Calculated properties

compound; space group; system; functional; result; observed
TiWCSi; R3m; -; PET-OMat-S (machine-learned potential); lowest optical phonon frequency at Γ (imaginary shown as negative) 123.7 1/cm; -
ordered In0.5Ga0.5N; P-4m2; -; r2SCAN; lowest optical phonon frequency at Γ (imaginary shown as negative) 147.5 1/cm; -
cubic rhenium trioxide; Pm-3m; -; WC; lowest optical phonon frequency at Γ (imaginary shown as negative) 368.0 1/cm; -
ScBiAl2O6; R3; -; MACE-MPA-0 (machine-learned potential); lowest optical phonon frequency at Γ (imaginary shown as negative) 142.4 1/cm; -
Ga2S3 (gallium(III) sulfide); R-3c; (0001) in-plane biaxial strain of +3.6%, no out-of-plane cell relaxation; CHGNet 0.3.0 (machine-learned potential); lowest optical phonon frequency at Γ (imaginary shown as negative) -51.15 1/cm; -
BiAs (bismuth arsenide); R3m; -; PET-OMat-S (machine-learned potential); lowest optical phonon frequency at Γ (imaginary shown as negative) 107.4 1/cm; -
CuFeSn2O6; R3; -; rigid-ion Morse (force field); lowest optical phonon frequency at Γ (imaginary shown as negative) 79.92 1/cm; -
Sn2GeSiO8; Cmm2; -; PBE; lowest optical phonon frequency at Γ (imaginary shown as negative) 137.5 1/cm; -
GaI3 (gallium triiodide); -; ultrathin sheet; r2SCAN; lowest optical phonon frequency at Γ (imaginary shown as negative) 44.85 1/cm; -
ordered Ge0.125Si0.875; P-43m; -; LDA; lowest optical phonon frequency at Γ (imaginary shown as negative) 111.4 1/cm; -
antiperovskite Sc3AlC; -; -; PBEsol; lowest optical phonon frequency at Γ (imaginary shown as negative) 186.2 1/cm; -
TiCoNiAl; P4mm; -; PBEsol; lowest optical phonon frequency at Γ (imaginary shown as negative) 155.2 1/cm; -
MoNbCN; Pmm2; -; PET-MAD-S 1.6 (machine-learned potential); lowest optical phonon frequency at Γ (imaginary shown as negative) 186.6 1/cm; -
Y2GaAlO6; P-6m2; -; SevenNet-l3i5 (machine-learned potential); lowest optical phonon frequency at Γ (imaginary shown as negative) 104.6 1/cm; -
ordered Mg0.5Zn0.5O; C2/m; +3% strain applied along the [010] axis; r2SCAN; "lowest optical phonon frequency at Γ (imaginary shown as negative) 119.8 1/cm; direction-averaged optical dielectric constant 3.854; zero-frequency electronic refractive index (directional average) 1.963"; -
InScN2; P4/mmm; on the lattice of YScN2; PBEsol; lowest optical phonon frequency at Γ (imaginary shown as negative) 82.09 1/cm; -
Mn5Co4Pd; P4/mmm; -; PET-OMat-S (machine-learned potential); lowest optical phonon frequency at Γ (imaginary shown as negative) 76.29 1/cm; -
GeSiO4; Cmmm; -2.4% uniaxial strain along [100]; r2SCAN; "lowest optical phonon frequency at Γ (imaginary shown as negative) 186.8 1/cm; direction-averaged optical dielectric constant 3.597"; -
B4 magnesium oxide; -; -; PBEsol; "lowest optical phonon frequency at Γ (imaginary shown as negative) 192.1 1/cm; direction-averaged optical dielectric constant 3.010"; MgO (NaCl type, Fm-3m): electronic permittivity = 2.95 (infrared reflectivity oscillator fit)
HfZrTi2Si4; Pmmm; -; PET-OMAD-S (machine-learned potential); lowest optical phonon frequency at Γ (imaginary shown as negative) -26.74 1/cm; -
fluorite-type cobalt disilicide; -; (001) in-plane biaxial strain of +1.6%, no out-of-plane cell relaxation; r2SCAN; lowest optical phonon frequency at Γ (imaginary shown as negative) 312.4 1/cm; -
cubic cesium hexafluoroaluminate; -; +1% strain applied along the [110] axis; r2SCAN; "lowest optical phonon frequency at Γ (imaginary shown as negative) -38.11 1/cm; direction-averaged optical dielectric constant 2.206; zero-frequency electronic refractive index (directional average) 1.485"; -
InAlO3; R3m; -0.8% strain applied along the [0001] axis; PBE; lowest optical phonon frequency at Γ (imaginary shown as negative) 178.4 1/cm; -
NaO (sodium peroxide); P-62m; -; PBEsol; "lowest optical phonon frequency at Γ (imaginary shown as negative) 148.3 1/cm; direction-averaged optical dielectric constant 2.506; zero-frequency electronic refractive index (directional average) 1.583; birefringence n∥ − n⊥ relative to the optic axis 0.137"; -